DFT results

- a-InGaZnO<sub>4</sub> obtained at a quenching rate of 270 K ps⁻¹, Zn atom (with a share of the trapped electrons; neighbours O at 1.97, 2.13 and 2.17 Å; nearest metal In at 2.63 Å; 1.83 Å from the defect) at an O vacancy holding one H (charge -1; as H on metal; the missing O was bonded to 2 In, 1 Ga and 1 Zn; nearest metals Zn at 1.8 Å, In at 1.8 Å, Ga at 1.9 Å, In at 2.7 Å and Ga at 3.3 Å): HSE06 on r²SCAN geometries (remark: such values missed their lab check; a learned potential made the glass; it may ionize in a larger cell; metals trap two of the electrons, and in HSE06 such forms are almost never as stable as charge +1; includes a lasting rearrangement of the glass) electric quadrupole interaction constant C_Q(⁶⁷Zn) -17.2 MHz, quadrupole asymmetry parameter η 0.46